Calculated properties

| formula | space group | case | method | remark | result |
|---|---|---|---|---|---|
| HZO | P-1, No. 2 | Mn on the Hf site, alloy with an ordered atomic arrangement | r2SCAN with HSE06 band edges | not converged with the cell's size; less sure for a partly filled d or f shell; the carriers may be the host's own; a charge may not be stable; the host's gap may be too narrow; this method missed its lab check | transition level ε(+2/+1) measured from the VBM 0.42 eV; transition level ε(+2/+1) measured down from the CBM 4.96 eV |
| LiNbO3-type lithium tantalate | - | Rh on the Li site | r2SCAN with HSE06 band edges | less sure for a partly filled d or f shell; an unsure finite-size correction; the carriers may be the host's own; a charge may not be stable; the host's gap is unsure | transition level ε(+5/+4) measured from the VBM 0.88 eV; transition level ε(+5/+4) measured down from the CBM 4.55 eV |